First-principles data

Ba3Ga2Ge2 (010) (Immm), 12.4 Å slab / GGA-PBEsol / surface energy 0.84 J m⁻²